ordered Ti0.5Zr0.5WC2 in No. 10 was studied in PET-OMAD-S (machine-learned potential), where its lowest optical phonon at the zone centre (negative if imaginary) equals -88.72 cm⁻¹.

ordered Cd0.25Hg0.75S0.75Te0.25 in No. 160 was studied in Stillinger-Weber (force field), where its lowest optical phonon at the zone centre (negative if imaginary) equals 67.80 cm⁻¹.

Within SevenNet-l3i5 (machine-learned potential), Ge5SSe3Te in R3m (remark: doubtful: it relaxed to a cell whose proportions differ from the given one's by over 8%) is found to have a lowest optical phonon at the zone centre (negative if imaginary) of 24.92 cm⁻¹.

Within DFT-LDA, Zn2BaO3 in No. 71 is found to have a lowest optical phonon at the zone centre (negative if imaginary) of 95.47 cm⁻¹.